DFT results

InGaZnO4 in the amorphous state, Ga atom (bonded to 4 O; 3.93 Å from the defect) at an O vacancy (charge 0; the missing O was bonded to 2 Ga and 1 Zn; nearest metals Ga at 1.3 Å, Zn at 1.9 Å, Ga at 2.5 Å, Ga at 3.1 Å and Zn at 3.4 Å) / r²SCAN (remark: not checked against measurements; a learned potential made the glass; with the core hole its sign may differ) / initial-state Ga 1s core-level binding energy shift relative to the Ga average in the defect-free film: -0.16 eV / Ga 1s binding energy shift in the initial-state approximation, relative to the same atom without the defect: -0.06 eV